## tetragonal ZnIn2SnP4 (I-42m, tetragonal)
HSE06 results
formation energy: -0.29 eV/atom

## cubic Zr4BN3 (100) (Pm-3m, cubic)
r²SCAN results
surface energy per unit area: 1.56 J m-2

## orthorhombic Ba3Pt4Bi4 (013) (Immm, orthorhombic)
r²SCAN results
E_vac − EF: 2.92 eV

## monoclinic HgCd2Te3 (Cc, monoclinic)
QSGW results
Eg^dir (QSGW): 1.36 eV

## rhombohedral La9Al5S21 (0001) (R3, rhombohedral)
r²SCAN results
surface energy per unit area: 0.75 J m-2

## trigonal Ba2TiVS6 (P-3m1, trigonal)
r²SCAN results
volumetric mass density: 4.15 g/cm3
E_hull (compound itself excluded from the hull): 28 meV per atom
crystal binding energy relative to isolated atoms: 4.90 eV/atom

## orthorhombic LaTiO3 (Pnma, orthorhombic)
r2SCAN+U results
volumetric mass density: 6.18 g/cm3
E_hull (compound itself excluded from the hull): -69 meV per atom

## Mg2TeBr2 (R-3m)
HSE06+D3 results
formation energy: -1.37 eV/atom